DFT results

cubic ThAgAu2 (No. 225) was studied in r2SCAN, where its formation energy per atom equals -0.55 eV/atom.

Within r2SCAN, hexagonal Zr2AlN (No. 194) is found to have a formation energy per atom of -1.20 eV/atom.

When SrAl2O4 (SOL-A) is measured, the formation enthalpy is -559.4 kcal/mol (298 K). SrAl2O4 (Pnma) was studied in r2SCAN, where its formation energy per atom equals -3.16 eV/atom.

As measured, Cu3Si (phase not stated) has a formation enthalpy of -13.6 kJ/mol. Cu3Si (Pmmn) was studied in PBEsol, where its formation energy per atom equals -0.12 eV/atom.

trigonal Ge3WN6 (No. 162) (NM calculation) was studied in r2SCAN+rVV10, where its formation energy per atom equals -0.18 eV/atom.

Rb2Te2S (Cc) was studied in r2SCAN, where its formation energy per atom equals -0.90 eV/atom.

Within PBEsol, orthorhombic Th2ZrIr3Sn3 (No. 38) is found to have a formation energy per atom of -0.81 eV/atom.

As measured, Mg3Bi2 (P-3m1) has a formation enthalpy of -126.8 kJ/mol. trigonal trimagnesium dibismuthide was studied in r2SCAN, where its formation energy per atom equals -0.32 eV/atom.